monolayer NbOBr$_{2}$ in the NbOI$_{2}$ structure, at +4% strain along the halogen-bridged axis with the other axis held, in a form with no polar shift, on the polar form's lattice by HSE06 on r2SCAN+rVV10 geometries (remark: not checked against measurements) → E − E$_{polar}$ 60.42 meV per 8-atom cell